Q: What does r2SCAN meta-GGA give for rhombohedral YMg2Au2Ga2 (R-3m)?
A: The ħω_p is 5.13 eV, the Fermi velocity v_F (rms) is 6.17 ×10⁵ m/s, the product of resistivity and mean free path is 12.2 ×10⁻¹⁶ Ω m², the lowest free-carrier plasma energy is 4.90 eV, the maximum plasma frequency is 5.24 eV and the figure of merit ρλ along the optimal transport axis is 12.1 ×10⁻¹⁶ Ω m².

Q: What does r2SCAN meta-GGA give for hexagonal CaZrPt2As2 (P63/mmc)?
A: The ħω_p is 3.14 eV, the Fermi velocity v_F (rms) is 4.44 ×10⁵ m/s, the product of resistivity and mean free path is 23.7 ×10⁻¹⁶ Ω m², the lowest free-carrier plasma energy is 3.06 eV, the maximum plasma frequency is 3.28 eV and the figure of merit ρλ along the optimal transport axis is 20.4 ×10⁻¹⁶ Ω m².

Task: estimate the r2SCAN meta-GGA result for Sr2Cu15Ga2 (R-3m).
Answer: ħω_p 4.59 eV, Fermi velocity v_F (rms) 5.53 ×10⁵ m/s, product of resistivity and mean free path 13.8 ×10⁻¹⁶ Ω m², lowest free-carrier plasma energy 4.36 eV, maximum plasma frequency 5.02 eV and figure of merit ρλ along the optimal transport axis 12.1 ×10⁻¹⁶ Ω m²

Q: What does r2SCAN meta-GGA give for cubic Sr2MgGa (Fm-3m)?
A: The ħω_p is 4.20 eV, the Fermi velocity v_F (rms) is 5.55 ×10⁵ m/s and the product of resistivity and mean free path is 16.5 ×10⁻¹⁶ Ω m².

Task: estimate the r2SCAN meta-GGA result for tetragonal Ta2MoCo (P4/mmm).
Answer: ħω_p 4.46 eV, Fermi velocity v_F (rms) 4.65 ×10⁵ m/s, product of resistivity and mean free path 12.9 ×10⁻¹⁶ Ω m², lowest free-carrier plasma energy 4.45 eV, maximum plasma frequency 4.48 eV and figure of merit ρλ along the optimal transport axis 12.8 ×10⁻¹⁶ Ω m²

Q: What does r2SCAN meta-GGA give for monoclinic Pt3CuSn (C2/c)?
A: The ħω_p is 5.48 eV, the Fermi velocity v_F (rms) is 6.72 ×10⁵ m/s, the product of resistivity and mean free path is 11.8 ×10⁻¹⁶ Ω m², the lowest free-carrier plasma energy is 4.95 eV, the maximum plasma frequency is 6.17 eV and the figure of merit ρλ along the optimal transport axis is 9.86 ×10⁻¹⁶ Ω m².

Task: estimate the r2SCAN meta-GGA result for Fe2Pt3Cu2 (Cmmm).
Answer: ħω_p 5.21 eV, Fermi velocity v_F (rms) 5.11 ×10⁵ m/s, product of resistivity and mean free path 11.0 ×10⁻¹⁶ Ω m², lowest free-carrier plasma energy 4.32 eV, maximum plasma frequency 5.93 eV and figure of merit ρλ along the optimal transport axis 7.90 ×10⁻¹⁶ Ω m²

Task: estimate the r2SCAN meta-GGA result for orthorhombic VIr2Pt (Ama2).
Answer: ħω_p 3.90 eV, Fermi velocity v_F (rms) 3.58 ×10⁵ m/s, product of resistivity and mean free path 13.1 ×10⁻¹⁶ Ω m², lowest free-carrier plasma energy 3.44 eV, maximum plasma frequency 4.19 eV and figure of merit ρλ along the optimal transport axis 11.7 ×10⁻¹⁶ Ω m²

Task: estimate the r2SCAN meta-GGA result for hexagonal LaPd3Ga2 (P6/mmm).
Answer: ħω_p 5.14 eV, Fermi velocity v_F (rms) 6.31 ×10⁵ m/s, product of resistivity and mean free path 12.8 ×10⁻¹⁶ Ω m², lowest free-carrier plasma energy 3.66 eV, maximum plasma frequency 7.25 eV and figure of merit ρλ along the optimal transport axis 7.37 ×10⁻¹⁶ Ω m²

Q: What does r2SCAN meta-GGA give for Hf2VNi2Pd2As4 (Pm)?
A: The ħω_p is 1.37 eV, the Fermi velocity v_F (rms) is 2.15 ×10⁵ m/s, the product of resistivity and mean free path is 58.6 ×10⁻¹⁶ Ω m², the lowest free-carrier plasma energy is 0.61 eV, the maximum plasma frequency is 2.00 eV and the figure of merit ρλ along the optimal transport axis is 28.4 ×10⁻¹⁶ Ω m².

Task: estimate the r2SCAN meta-GGA result for tetragonal IrPdIn2 (P4/mmm).
Answer: ħω_p 6.05 eV, Fermi velocity v_F (rms) 10.6 ×10⁵ m/s, product of resistivity and mean free path 14.5 ×10⁻¹⁶ Ω m², lowest free-carrier plasma energy 5.44 eV, maximum plasma frequency 7.11 eV and figure of merit ρλ along the optimal transport axis 11.4 ×10⁻¹⁶ Ω m²

Q: What does r2SCAN meta-GGA give for orthorhombic Y3Ag (Pnma)?
A: The ħω_p is 1.22 eV, the Fermi velocity v_F (rms) is 1.73 ×10⁵ m/s, the product of resistivity and mean free path is 61.1 ×10⁻¹⁶ Ω m², the lowest free-carrier plasma energy is 1.20 eV, the maximum plasma frequency is 1.26 eV and the figure of merit ρλ along the optimal transport axis is 56.7 ×10⁻¹⁶ Ω m².

Task: estimate the r2SCAN meta-GGA result for orthorhombic Mg2Zn5Ga4 (Immm).
Answer: ħω_p 5.06 eV, Fermi velocity v_F (rms) 7.98 ×10⁵ m/s, product of resistivity and mean free path 16.4 ×10⁻¹⁶ Ω m², lowest free-carrier plasma energy 4.97 eV, maximum plasma frequency 5.13 eV and figure of merit ρλ along the optimal transport axis 15.1 ×10⁻¹⁶ Ω m²

Task: estimate the r2SCAN meta-GGA result for monoclinic Sc2Pt3Zn2 (C2/m).
Answer: ħω_p 4.28 eV, Fermi velocity v_F (rms) 5.25 ×10⁵ m/s, product of resistivity and mean free path 15.9 ×10⁻¹⁶ Ω m², lowest free-carrier plasma energy 3.65 eV, maximum plasma frequency 5.05 eV and figure of merit ρλ along the optimal transport axis 12.7 ×10⁻¹⁶ Ω m²

Q: What does r2SCAN+U give for cubic Sr4CrNb3O12 (Im-3m)?
A: The ħω_p is 2.43 eV, the Fermi velocity v_F (rms) is 3.81 ×10⁵ m/s, the product of resistivity and mean free path is 33.7 ×10⁻¹⁶ Ω m² and the spin polarization of the current is -100 %.

Task: estimate the r2SCAN meta-GGA result for tetragonal Ca2Au4ZnSi3 (P-4m2).
Answer: ħω_p 5.39 eV, Fermi velocity v_F (rms) 7.72 ×10⁵ m/s, product of resistivity and mean free path 13.6 ×10⁻¹⁶ Ω m², lowest free-carrier plasma energy 5.11 eV, maximum plasma frequency 5.53 eV and figure of merit ρλ along the optimal transport axis 12.3 ×10⁻¹⁶ Ω m²

Q: What does r2SCAN meta-GGA give for tetragonal ScRh2Si2 (I4/mmm)?
A: The ħω_p is 4.37 eV, the Fermi velocity v_F (rms) is 5.22 ×10⁵ m/s, the product of resistivity and mean free path is 14.8 ×10⁻¹⁶ Ω m², the lowest free-carrier plasma energy is 3.75 eV, the maximum plasma frequency is 5.40 eV and the figure of merit ρλ along the optimal transport axis is 10.3 ×10⁻¹⁶ Ω m².

Task: estimate the r2SCAN meta-GGA result for Nd3Pt2 (R-3).
Answer: ħω_p 2.07 eV, Fermi velocity v_F (rms) 2.19 ×10⁵ m/s, product of resistivity and mean free path 27.6 ×10⁻¹⁶ Ω m², lowest free-carrier plasma energy 2.03 eV, maximum plasma frequency 2.09 eV and figure of merit ρλ along the optimal transport axis 27.4 ×10⁻¹⁶ Ω m²

Q: What does r2SCAN meta-GGA give for La2Pd4AsP3 (P-4m2)?
A: The ħω_p is 3.91 eV, the Fermi velocity v_F (rms) is 6.01 ×10⁵ m/s, the product of resistivity and mean free path is 19.9 ×10⁻¹⁶ Ω m², the lowest free-carrier plasma energy is 2.73 eV, the maximum plasma frequency is 4.39 eV and the figure of merit ρλ along the optimal transport axis is 15.5 ×10⁻¹⁶ Ω m².

Q: What does r2SCAN meta-GGA give for Zr5Pb3 (P63/mcm)?
A: The ħω_p is 2.43 eV, the Fermi velocity v_F (rms) is 3.16 ×10⁵ m/s, the product of resistivity and mean free path is 29.0 ×10⁻¹⁶ Ω m², the lowest free-carrier plasma energy is 2.00 eV, the maximum plasma frequency is 3.12 eV and the figure of merit ρλ along the optimal transport axis is 19.4 ×10⁻¹⁶ Ω m².

Q: What does r2SCAN meta-GGA give for La7Pt2Te2 (Imm2)?
A: The ħω_p is 1.88 eV, the Fermi velocity v_F (rms) is 2.22 ×10⁵ m/s, the product of resistivity and mean free path is 33.7 ×10⁻¹⁶ Ω m², the lowest free-carrier plasma energy is 1.34 eV, the maximum plasma frequency is 2.55 eV and the figure of merit ρλ along the optimal transport axis is 19.9 ×10⁻¹⁶ Ω m².

Task: estimate the r2SCAN meta-GGA result for hexagonal Zr3RhAl3Si2 (P-62m).
Answer: ħω_p 2.56 eV, Fermi velocity v_F (rms) 2.81 ×10⁵ m/s, product of resistivity and mean free path 25.7 ×10⁻¹⁶ Ω m², lowest free-carrier plasma energy 1.69 eV, maximum plasma frequency 2.90 eV and figure of merit ρλ along the optimal transport axis 21.0 ×10⁻¹⁶ Ω m²

Q: What does r2SCAN+rVV10 give for tetragonal Ba2Ag4SnSb3 (P-4m2)?
A: The ħω_p is 2.61 eV, the Fermi velocity v_F (rms) is 4.29 ×10⁵ m/s, the product of resistivity and mean free path is 34.2 ×10⁻¹⁶ Ω m², the lowest free-carrier plasma energy is 1.57 eV, the maximum plasma frequency is 3.00 eV and the figure of merit ρλ along the optimal transport axis is 26.6 ×10⁻¹⁶ Ω m².

Task: estimate the r2SCAN meta-GGA result for orthorhombic Ca2Co2SiC (Immm).
Answer: ħω_p 3.61 eV, Fermi velocity v_F (rms) 5.98 ×10⁵ m/s, product of resistivity and mean free path 24.6 ×10⁻¹⁶ Ω m², lowest free-carrier plasma energy 0.69 eV, maximum plasma frequency 4.61 eV and figure of merit ρλ along the optimal transport axis 16.7 ×10⁻¹⁶ Ω m²

Q: What does r2SCAN meta-GGA give for tetragonal Rh4AuZnGa2 (P4/mmm)?
A: The ħω_p is 4.74 eV, the Fermi velocity v_F (rms) is 3.91 ×10⁵ m/s, the product of resistivity and mean free path is 10.3 ×10⁻¹⁶ Ω m², the lowest free-carrier plasma energy is 4.63 eV, the maximum plasma frequency is 4.80 eV and the figure of merit ρλ along the optimal transport axis is 9.86 ×10⁻¹⁶ Ω m².

Task: estimate the r2SCAN+rVV10 result for RhV3S8 (C2).
Answer: ħω_p 0.17 eV, Fermi velocity v_F (rms) 1.28 ×10⁵ m/s, lowest free-carrier plasma energy 0.07 eV, maximum plasma frequency 0.24 eV and spin polarization of the current 100 %

Task: estimate the r2SCAN meta-GGA result for PdSe2 (C2/m).
Answer: ħω_p 3.09 eV, Fermi velocity v_F (rms) 3.87 ×10⁵ m/s, product of resistivity and mean free path 22.0 ×10⁻¹⁶ Ω m², lowest free-carrier plasma energy 2.45 eV, maximum plasma frequency 3.62 eV and figure of merit ρλ along the optimal transport axis 15.8 ×10⁻¹⁶ Ω m²

Q: What does r2SCAN meta-GGA give for monoclinic WMo2Ga8 (C2/m)?
A: The ħω_p is 1.07 eV, the Fermi velocity v_F (rms) is 3.22 ×10⁵ m/s, the product of resistivity and mean free path is 152 ×10⁻¹⁶ Ω m², the lowest free-carrier plasma energy is 0.88 eV, the maximum plasma frequency is 1.22 eV and the figure of merit ρλ along the optimal transport axis is 123 ×10⁻¹⁶ Ω m².

Q: What does r2SCAN meta-GGA give for rhombohedral ScMoN2 (R-3m)?
A: The ħω_p is 3.44 eV, the Fermi velocity v_F (rms) is 4.67 ×10⁵ m/s, the product of resistivity and mean free path is 20.8 ×10⁻¹⁶ Ω m², the lowest free-carrier plasma energy is 1.38 eV, the maximum plasma frequency is 4.10 eV and the figure of merit ρλ along the optimal transport axis is 14.8 ×10⁻¹⁶ Ω m².

Q: What does r2SCAN meta-GGA give for orthorhombic Y2MgNi2 (Cmmm)?
A: The ħω_p is 3.92 eV, the Fermi velocity v_F (rms) is 4.19 ×10⁵ m/s, the product of resistivity and mean free path is 14.5 ×10⁻¹⁶ Ω m², the lowest free-carrier plasma energy is 3.44 eV, the maximum plasma frequency is 4.38 eV and the figure of merit ρλ along the optimal transport axis is 11.4 ×10⁻¹⁶ Ω m².

Q: What does r2SCAN meta-GGA give for orthorhombic PtCu2Au (Pmmm)?
A: The ħω_p is 6.46 eV, the Fermi velocity v_F (rms) is 8.85 ×10⁵ m/s, the product of resistivity and mean free path is 10.8 ×10⁻¹⁶ Ω m², the lowest free-carrier plasma energy is 6.24 eV, the maximum plasma frequency is 6.74 eV and the figure of merit ρλ along the optimal transport axis is 10.2 ×10⁻¹⁶ Ω m².

Q: What does r2SCAN meta-GGA give for YTaN2 (R-3m)?
A: The ħω_p is 5.86 eV, the Fermi velocity v_F (rms) is 7.08 ×10⁵ m/s, the product of resistivity and mean free path is 10.8 ×10⁻¹⁶ Ω m², the lowest free-carrier plasma energy is 4.87 eV, the maximum plasma frequency is 6.29 eV and the figure of merit ρλ along the optimal transport axis is 9.53 ×10⁻¹⁶ Ω m².